Simulation summary

r2SCAN+rVV10 gives polar Pca2₁ HfO2 containing Y on 6.25% of cation sites together with compensating O-site vacancies on 1.56% of O sites (epitaxial constraint: polar phase (111), biaxial strain +3%, orientation of lowest energy for this phase, 1 SQS, Hf30Y2O63) an effective coordination number of Y of 6.4, a mean bond length of Y of 2.279 Å, an effective coordination number of Hf of 6.4, a mean bond length of Hf of 2.136 Å, an effective coordination number of O of 3.3 and a mean bond length of O of 2.143 Å.
HSE06 on r2SCAN geometries predicts that an O atom (bonded to 2 In and 2 Zn; 3.40 Å from the defect) at interstitial H (charge -1; as H on metal; nearest metals Zn at 1.7 Å, In at 1.9 Å, Zn at 2.6 Å, In at 3.2 Å and In at 3.3 Å) in non-crystalline In–Ga–Zn oxide with [In]:[Ga]:[Zn] = 5:1:3 (remark: such values missed their lab check; a learned potential made the glass; usually not the lowest form at this charge; includes a lasting rearrangement of the glass) has a quadrupole coupling C_Q of ¹⁷O of -2.35 MHz.
B3LYP-D4/C-PCM gives the first transition state in the aqueous cleavage of the Si-N bond of Si(OH)2F-NHSiH3 (a cluster model of silicon nitride) by F⁻ with NH4⁺ (3 further explicit waters, etchant at 1 mol/L, its parts already together, associative path; at this point: Si-F forms) a Si-N distance (bond to the leaving group) of 1.705 Å, a magnitude of the imaginary frequency of 86 cm-1, a Si-F distance (forming bond) of 2.411 Å and an angle between the forming bond and the bond to the leaving group of 79 degrees.
r2SCAN + T-matrix gives a P_B center in zinc-blende BAs (q = +1, spin S = 1/2) (remark: not checked against measurements; leaves out scattering by the defect's spin or reorientation; rough, as its electronic state depends on the k-points) a lowest resonant phonon-scattering frequency (sharp or broad, from the scattering phase shifts) of 2.6 THz.
r2SCAN meta-GGA predicts that the (C_Ge–F_i) defect complex in Ge-I (at the measured lattice, charge +1, Cs symmetry, local vibrational mode: the 3rd highest of 4, mainly a stretch of Ge-F) has a harmonic wavenumber of 493 cm-1, a harmonic wavenumber (64-site cell, one k-point) of 495 cm-1 and a harmonic wavenumber (¹³C in place of ¹²C at the defect's C) of 489 cm-1.
r2SCAN meta-GGA gives Au diffusing interstitially in cubic Y2O3 (path: the lowest for long-range travel, charge +1) (remark: not checked against measurements) a lowest principal value of the saddle's elastic dipole less the ground state's orientation average (positive if it expands the crystal) of -5.1 eV, a middle principal value of the saddle's elastic dipole less the ground state's orientation average (positive if it expands the crystal) of 0.0 eV and a highest principal value of the saddle's elastic dipole less the ground state's orientation average (positive if it expands the crystal) of 1.4 eV.
ωB97M-V/SMD//B3LYP-D4 gives the oxidative attack of Br2 on the Cd–Se bond of the Cd(OH)(H2O)2–SeH cluster model of CdSe in water (reactants plus 3 explicit H2O, etchant conc. 1 M, multistep oxidative route) (remark: this method missed its lab check; no saddle was found, so a constrained structure stands in for it; in ωB97M-V/SMD it lies below a neighboring minimum, so is no barrier from that side; includes the metal's uptake of water; the metal may hold too few waters) a Gibbs energy of the second transition state relative to the separated reactants (Br-Br breaks, 25 °C) of -57.0 kJ/mol.
HSE06 on r2SCAN geometries predicts that N_As at the Ga core of the perfect 60° dislocation in GaAs in #216 (Burgers vector 1/2⟨110⟩, line along ⟨110⟩, glide plane (111), core structure: glide set, with a 5/7 ring and a single period, one defect per 16.0 Å of line) (remark: not checked against measurements) has a most stable charge state (at the core, Fermi level at mid-gap) of 0.00 e, a most stable charge state (in the bulk, Fermi level at mid-gap) of 0.00 e, a transition level above the bulk valence band (0/-1, at the core) of 0.98 eV and a transition level above the bulk valence band (-1/-2, at the core) of 1.01 eV.
LAK on r2SCAN geometries gives a Zn atom (bonded to 4 O; 2.66 Å from the defect) at an O vacancy holding two H (charge 0; as two H on metals; the missing O was bonded to 4 In; nearest metals In at 2.2 Å, In at 2.3 Å, In at 2.4 Å, In at 2.8 Å and Zn at 3.0 Å) in amorphous In-Ga-Zn oxide (In:Ga:Zn = 2:1:3) (remark: such values missed their lab check; a learned potential made the glass; the sign means little, as η is near 1) a quadrupole coupling C_Q of ⁶⁷Zn of -24.9 MHz.
r2SCAN meta-GGA gives O on N's site with added H near the interface of pseudomorphic Al0.25Ga0.75N on GaN(0001) (depth 4.2 Å in the GaN, Ga-polar (0001) face against Al0.25Ga0.75N, interface 1) (remark: one site in one model; the passivant doesn't stay bonded at the defect; not checked against measurements) a binding energy (positive if bound) relative to a free H atom (Fermi level at the VBM of GaN) of 2.08 eV, a binding energy (positive if bound) relative to a free H atom (Fermi level at mid-gap of GaN) of 0.90 eV and a binding energy (positive if bound) relative to a free H atom (Fermi level at the CBM of GaN) of 0.98 eV.
r2SCAN meta-GGA gives a Zn atom (with a share of the trapped electrons; neighbours O at 1.97, 2.19 and 2.20 Å; nearest metal Zn at 2.45 Å; 2.84 Å from the defect) at interstitial H (charge -1; as a hydroxyl; nearest metals Zn at 2.5 Å, Zn at 2.6 Å, Zn at 2.7 Å, Zn at 2.7 Å and Zn at 2.8 Å) in amorphous In-Zn oxide (In:Zn = 1:3) (remark: not checked against measurements; a learned potential made the glass; it may ionize in a larger cell; metals trap two of the electrons, and in HSE06 such forms are almost never as stable as charge +1; includes a lasting rearrangement of the glass; without the cell's charged background, about 0.2 eV higher per unit of positive charge; with the core hole its sign may differ) an initial-state Zn 1s binding-energy shift (relative to its element's mean in the defect-free film) of 1.15 eV and an initial-state Zn 1s binding-energy shift (relative to the same atom without the defect) of 0.23 eV.
transition-state theory on PBEsol gives a single Re adatom on the Pd(111) surface (remark: the same calculation in r2SCAN+rVV10 missed its lab check on barriers; functionals disagree on its spin; only a scale, as the barrier is under 3 kT) a rate per path of hopping in the easiest direction (100 °C) of 2.9e+11 s⁻¹, a rate per path of hopping in the easiest direction (250 °C) of 6e+11 s⁻¹ and a rate per path of hopping in the easiest direction (400 °C) of 8.9e+11 s⁻¹.